{"compound": "monoclinic As2Se3", "space_group": "P21/c", "system": "K on As's site, on the 4e site with 3 Se neighbours at a mean 2.42 Å", "method": "r²SCAN+rVV10", "nearest-neighbour K–Se distance, charge state 0 [angstrom]": 3.12, "K off-site displacement, q = 0 [angstrom]": 1.09, "nearest-neighbour K–Se distance, charge state -2 [angstrom]": 3.09, "K off-site displacement, q = -2 [angstrom]": 0.87}